1. orthorhombic MgCd3Te4 (space group Amm2), (010) surface plane, terminated by half a layer of Cd2Te2, with MgCdTe2 beneath, from the bulk band edges: r2SCAN+rVV10 valence band maximum below the vacuum level 5.78 eV
2. monoclinic Ge2Se3S (space group Cm), (40-1) surface plane, Se-terminated, with Se beneath, from the bulk band edges: HSE06 hybrid DFT valence band maximum below the vacuum level 6.38 eV
3. orthorhombic BaCaMnTe3 (space group Cmcm), (001) surface plane, terminated by half a layer of Ca, with Te beneath, from the bulk band edges: HSE06 hybrid DFT valence band maximum below the vacuum level 4.70 eV
4. α-cesium chloride (space group Pm-3m), (211) surface plane, terminated by half a layer of CsCl, with CsCl beneath, from the bulk band edges: HSE06 hybrid DFT valence band maximum below the vacuum level 6.59 eV; vs measured: CsCl (Pm-3m): ionisation energy 7.71 eV (photoelectric threshold)
5. trigonal GeAs4Te7 (space group P-3m1), (0001) surface plane, Te-terminated, with As, Te and As beneath, from the bulk band edges: HSE06 hybrid DFT valence band maximum below the vacuum level 4.79 eV
6. rock-salt YN (space group Fm-3m), (100) surface, ending in YN over YN, from the bulk band edges: HSE06 hybrid DFT valence band maximum below the vacuum level 3.74 eV
7. trigonal Sr2H3I (space group P-3m1), (10-11) surface plane, terminated by half a layer of H, with H and Sr2I beneath, from the bulk band edges: HSE06 hybrid DFT valence band maximum below the vacuum level 4.33 eV
8. phase Egg (AlSiO3(OH)), (001) surface plane, O-terminated, with SiH beneath, from the bulk band edges: r2SCAN meta-GGA valence band maximum below the vacuum level 7.09 eV
9. triclinic C12H12Br3N2Sb (space group P-1), (001) surface plane, Br-terminated, with 2 H beneath, from the bulk band edges: r2SCAN+rVV10 valence band maximum below the vacuum level 5.66 eV
10. NiPSe3 (space group C2/m), (001) surface, ending in 3 Se over P, from the bulk band edges: HSE06 hybrid DFT valence band maximum below the vacuum level 6.18 eV
11. orthorhombic RbCuO2 (space group Cmcm), (110) surface plane, Rb-terminated, with 2 O beneath, from the bulk band edges: r2SCAN meta-GGA valence band maximum below the vacuum level 3.60 eV
12. CO2 (space group P42/mnm), (100) surface, ending in O over C, from the bulk band edges: r2SCAN+rVV10 valence band maximum below the vacuum level 9.28 eV
13. monoclinic CuTi2O5 (space group C2/c), (100) surface plane, CuO-terminated, with O beneath, from the bulk band edges: r2SCAN meta-GGA valence band maximum below the vacuum level 6.00 eV
14. Ba2LaRuO6 (space group C2/m), (11-1) surface, ending in O over 2 Ba, from the bulk band edges: r2SCAN meta-GGA valence band maximum below the vacuum level 3.40 eV
15. CaSb2F8 (space group C2/m), (110) surface, ending in F over F and Sb, from the bulk band edges: HSE06 hybrid DFT valence band maximum below the vacuum level 7.77 eV
16. Ga7BN8 (space group Cm), (001) surface, ending in N over Ga2N, from the bulk band edges: r2SCAN meta-GGA valence band maximum below the vacuum level 5.77 eV
17. double perovskite barium gadolinium niobate (space group I4/m), (001) surface plane, GdNbO4-terminated, with O beneath, from the bulk band edges: HSE06 hybrid DFT valence band maximum below the vacuum level 6.08 eV
18. Cu3Ta7O19 (space group P63/m), (10-10) surface, ending in half a plane of O over 3 O, from the bulk band edges: HSE06 hybrid DFT valence band maximum below the vacuum level 6.40 eV
19. PbZr3O7 (space group P21/m), (101) surface, ending in O over PbZr, from the bulk band edges: HSE06 hybrid DFT valence band maximum below the vacuum level 6.19 eV
20. AgMg2InTe4 (space group I-42m), (110) surface, ending in AgInTe2 over Mg2Te2, from the bulk band edges: HSE06 hybrid DFT valence band maximum below the vacuum level 5.95 eV
21. Ba6Mg7F26 (space group Immm), (001) surface, ending in Mg over 4 F and 3 Ba, from the bulk band edges: HSE06 hybrid DFT valence band maximum below the vacuum level 9.35 eV
22. rhombohedral Li3SrMnN3 (space group R-3), (10-11) surface plane, Li-terminated, with N beneath, from the bulk band edges: HSE06 hybrid DFT valence band maximum below the vacuum level 2.74 eV
23. C18H6Ca3O12 (space group R-3), (10-14) surface, ending in O (out of CaO) over HCO (out of H2C4O), half a plane of C4O2, HC3 (out of H2C4O), Ca (out of CaO) and 2 C, from the bulk band edges: HSE06 hybrid DFT valence band maximum below the vacuum level 7.91 eV
24. monoclinic yttrium dititanate (space group C2/m), (111) surface plane, O-terminated, with O and Y beneath, from the bulk band edges: r2SCAN meta-GGA valence band maximum below the vacuum level 6.58 eV
25. Ag2HgSnTe3S (space group Cm), (11-1) surface, ending in Te over Sn, from the bulk band edges: r2SCAN+rVV10 valence band maximum below the vacuum level 5.14 eV
26. cubic RbSm3F10 (space group Fm-3m), (110) surface plane, terminated by F (out of 5 F), with 2 F, 2 Sm, 4 F (out of 5 F) and Rb2Sm2F6 beneath, from the bulk band edges: r2SCAN meta-GGA (remark: 4f levels left out) valence band maximum below the vacuum level 7.86 eV
27. InAl2N3 (space group Cmc21), (100) surface, ending in InN over Al, from the bulk band edges: HSE06 hybrid DFT valence band maximum below the vacuum level 6.10 eV
28. zircon-type lutetium arsenate, (101) surface plane, Lu-terminated, with 2 O beneath, from the bulk band edges: HSE06 hybrid DFT valence band maximum below the vacuum level 7.17 eV
29. triclinic AgVP2Se6 (space group P1), (001) surface plane, terminated by 3 Se, with P beneath, from the bulk band edges: HSE06 hybrid DFT valence band maximum below the vacuum level 5.93 eV
30. rhombohedral In7S10 (space group R32), (11-20) surface plane, terminated by 2 S, with 2 In beneath, from the bulk band edges: HSE06 hybrid DFT valence band maximum below the vacuum level 7.29 eV
31. hexagonal Ba3(BO3)P (space group P6_3/mmc), (0001) surface plane, terminated by half a layer of P, with Ba beneath, from the bulk band edges: r2SCAN meta-GGA valence band maximum below the vacuum level 4.29 eV
32. orthorhombic lead sulfide (space group Cmcm), (010) surface plane, Pb-terminated, with S beneath, from the bulk band edges: r2SCAN+rVV10 valence band maximum below the vacuum level 4.52 eV; vs measured: PbS (Fm-3m): ionisation energy 5 eV (photoemission threshold)